Q: What does PBEsol + harmonic transition-state theory on rescaled r2SCAN geometries and vibrations give for P migration by the interstitial mechanism in WSi2 [I4/mmm] (on the way P takes a site of Si and pushes that atom out, in the slowest direction, within the (001) plane) (remark: not checked against measurements; most of the impurity would be trapped at vacancies, so a measured diffusivity would be lower; reaching this path from the most stable site may cost more)?
A: The log10 of the diffusion coefficient in m²/s at 100 °C is -24.1, the log10 of the diffusion coefficient in m²/s at 400 °C is -16.4, the log10 of the diffusion coefficient in m²/s at 800 °C is -12.7, the activation energy for diffusion from the Arrhenius slope at 400 °C is 1.29 eV and the log₁₀[D₀/(m² s⁻¹)] at 400 °C is -6.7.

Q: What does RPBE + harmonic transition-state theory on rescaled r2SCAN geometries and vibrations give for He diffusing interstitially in TaN [P-62m] (slowest diffusion direction, parallel to the (001) plane) (remark: not checked against measurements; most of the impurity would be trapped at vacancies, so a measured diffusivity would be lower)?
A: The log10 of the diffusion coefficient in m²/s at 100 °C is -40.0, the log10 of the diffusion coefficient in m²/s at 400 °C is -25.0, the log10 of the diffusion coefficient in m²/s at 800 °C is -18.0, the activation energy for diffusion from the Arrhenius slope at 400 °C is 2.49 eV and the log₁₀[D₀/(m² s⁻¹)] at 400 °C is -6.3.

Task: estimate the PBEsol + harmonic transition-state theory on rescaled r2SCAN geometries and vibrations result for N diffusing interstitially in TaSi$_2$ [P6$_2$22] (along [001], the slowest diffusion direction) (remark: not checked against measurements; a lower path may have been missed).
Answer: log10 of the diffusion coefficient in m²/s at 100 °C -20.0, log10 of the diffusion coefficient in m²/s at 400 °C -13.7, log10 of the diffusion coefficient in m²/s at 800 °C -10.8, activation energy for diffusion from the Arrhenius slope at 400 °C 1.05 eV and log₁₀[D₀/(m² s⁻¹)] at 400 °C -5.9

Q: What does RPBE + harmonic transition-state theory on rescaled r2SCAN geometries and vibrations give for S diffusing interstitially in Ni$_2$Si [Pnma] (parallel to [010], where diffusion is fastest) (remark: not checked against measurements; the small cell strains the interstitial, raising its energy; the small cell strains the saddle, raising its energy; an unconverged hop may be higher; most of the impurity would be trapped at vacancies, so a measured diffusivity would be lower)?
A: The log10 of the diffusion coefficient in m²/s at 100 °C is -8.6, the log10 of the diffusion coefficient in m²/s at 400 °C is -7.8, the log10 of the diffusion coefficient in m²/s at 800 °C is -7.5, the activation energy for diffusion from the Arrhenius slope at 400 °C is 0.12 eV and the log₁₀[D₀/(m² s⁻¹)] at 400 °C is -6.9.

Q: What does PBEsol + harmonic transition-state theory on rescaled r2SCAN geometries and vibrations give for C migration by the interstitial mechanism in V2N [P-31m] (on the way C takes a site of N and pushes that atom out, in the fastest direction, along [001]) (remark: not checked against measurements; the lowest interstitial has a host atom off its site, which may take a high barrier to reach; in the undisturbed crystal it would dissolve less, bind to vacancies more strongly and perhaps move faster; one saddle of the network is mostly a move of host atoms, with an assumed prefactor)?
A: The log10 of the diffusion coefficient in m²/s at 100 °C is -43.9, the log10 of the diffusion coefficient in m²/s at 400 °C is -27.2, the log10 of the diffusion coefficient in m²/s at 800 °C is -19.5, the activation energy for diffusion from the Arrhenius slope at 400 °C is 2.76 eV and the log₁₀[D₀/(m² s⁻¹)] at 400 °C is -6.6.

Q: What does PBEsol + harmonic transition-state theory on rescaled r2SCAN geometries and vibrations give for F diffusing interstitially in Mo$_2$C [Pbcn] (along [100], the slowest diffusion direction) (remark: not checked against measurements)?
A: The log10 of the diffusion coefficient in m²/s at 100 °C is -32.8, the log10 of the diffusion coefficient in m²/s at 400 °C is -21.3, the log10 of the diffusion coefficient in m²/s at 800 °C is -16.0, the activation energy for diffusion from the Arrhenius slope at 400 °C is 1.90 eV and the log₁₀[D₀/(m² s⁻¹)] at 400 °C is -7.0.

Q: What does r2SCAN + harmonic transition-state theory give for Cl migration by the interstitial mechanism in V2AlC [P63/mmc] (in the fastest direction, within the (001) plane) (remark: not checked against measurements; one saddle of the network is mostly a move of host atoms, with an assumed prefactor; most of the impurity would be trapped at vacancies, so a measured diffusivity would be lower)?
A: The log10 of the diffusion coefficient in m²/s at 100 °C is -31.6, the log10 of the diffusion coefficient in m²/s at 400 °C is -20.3, the log10 of the diffusion coefficient in m²/s at 800 °C is -15.0, the activation energy for diffusion from the Arrhenius slope at 400 °C is 1.89 eV and the log₁₀[D₀/(m² s⁻¹)] at 400 °C is -6.1.

Q: What does RPBE + harmonic transition-state theory on rescaled r2SCAN geometries and vibrations give for P migration by the interstitial mechanism in NbSi2 [P6222] (on the way P takes a site of Si and pushes that atom out, in the fastest direction, along [001]) (remark: not checked against measurements; one saddle of the network is mostly a move of host atoms, with an assumed prefactor; most of the impurity would be trapped at vacancies, so a measured diffusivity would be lower)?
A: The log10 of the diffusion coefficient in m²/s at 100 °C is -15.2, the log10 of the diffusion coefficient in m²/s at 400 °C is -11.3, the log10 of the diffusion coefficient in m²/s at 800 °C is -9.5, the activation energy for diffusion from the Arrhenius slope at 400 °C is 0.64 eV and the log₁₀[D₀/(m² s⁻¹)] at 400 °C is -6.5.

Q: What does r2SCAN + harmonic transition-state theory give for F diffusing interstitially in Ta$_2$C [P-3m1] (along [001], the slowest diffusion direction) (remark: not checked against measurements; one saddle of the network is mostly a move of host atoms, with an assumed prefactor)?
A: The log10 of the diffusion coefficient in m²/s at 100 °C is -76.2, the log10 of the diffusion coefficient in m²/s at 400 °C is -44.5, the log10 of the diffusion coefficient in m²/s at 800 °C is -29.8, the activation energy for diffusion from the Arrhenius slope at 400 °C is 5.26 eV and the log₁₀[D₀/(m² s⁻¹)] at 400 °C is -5.1.

Task: estimate the r2SCAN + harmonic transition-state theory result for Cl diffusing interstitially in Al$_3$Nb [I4/mmm] (easiest diffusion direction, lying in (001)) (remark: not checked against measurements; most of the impurity would be trapped at vacancies, so a measured diffusivity would be lower).
Answer: log10 of the diffusion coefficient in m²/s at 100 °C -16.2, log10 of the diffusion coefficient in m²/s at 400 °C -12.0, log10 of the diffusion coefficient in m²/s at 800 °C -10.1, activation energy for diffusion from the Arrhenius slope at 400 °C 0.69 eV and log₁₀[D₀/(m² s⁻¹)] at 400 °C -6.9

Q: What does PBEsol + harmonic transition-state theory on rescaled r2SCAN geometries and vibrations give for He diffusing interstitially in AlTi$_2$C [P6$_3$/mmc] (easiest diffusion direction, lying in (001)) (remark: not checked against measurements)?
A: The log10 of the diffusion coefficient in m²/s at 100 °C is -11.1, the log10 of the diffusion coefficient in m²/s at 400 °C is -9.1, the log10 of the diffusion coefficient in m²/s at 800 °C is -8.2, the activation energy for diffusion from the Arrhenius slope at 400 °C is 0.33 eV and the log₁₀[D₀/(m² s⁻¹)] at 400 °C is -6.6.

Q: What does RPBE + harmonic transition-state theory on rescaled r2SCAN geometries and vibrations give for one carbon atom introduced into the amorphous Ta$_4$N structure (avg. over cells, w/o tunneling) (remark: not checked against measurements; a cell of the glass isn't fully settled; the settled glass's own saddles weren't calculated, which makes the barrier unsure; a most stable site has a host atom moved to another place, and a lower one may have been missed; the glass itself settled at a site, which makes this unsure; for H in metallic glasses such barriers are mostly above the measured ones; a learned potential made the glass; may be off by several orders of magnitude)?
A: The log10 of the diffusion coefficient in m²/s at 25 °C is -45.4, the log10 of the diffusion coefficient in m²/s at 100 °C is -37.6 and the log10 of the diffusion coefficient in m²/s at 400 °C is -23.7.